First-principles data

## HgPb2ICl3 (Cm)
HISS results
remark: doubtful: the cell and its end members may not have kept one structure
energy of mixing from HgPb2Cl4 and HgPb2I4 in the C2/m structure: 6.729 meV/atom